the reaction SiH* → H* + Si* on Si-terminated Mo3Si(110) precovered with 8.9 C per nm², 1.35 nm² cell by harmonic transition-state theory on RPBE//rev-vdW-DF2 (remark: the surface itself rearranges; the layer rearranges into a higher form than its reference, and a lower one may exist; the barrier may be far too high, as the path may not begin at the reactant's lowest pose; may include a further rebuilding of the surface) -> log10(k_f/s⁻¹) at 200 °C 3.6, log10(k_f/s⁻¹) at 300 °C 5.3, log10(k_f/s⁻¹) at 400 °C 6.4
wurtzite Zn₀.₆₇Mg₀.₃₃O(0001) sandwiched between short-circuited Zr-terminated ZrB₂(0001) electrodes, 8 cation planes thick, ordered alloy with zigzag chains of the rarer cation, AlB₂-type ZrB₂ strained to fit the film, single domain by r²SCAN+rVV10 (remark: this method missed its lab check; an interface reacted; sensitive to the k-mesh; carriers spilled into the film in r2SCAN+rVV10, so barriers and fields reflect a pinned band edge, not the interface; includes any change in the interface's bonding) -> change in electron Schottky barrier height on polarization reversal (P away from minus toward the electrode) -0.98 eV, effective screening length of the electrodes -0.050 Å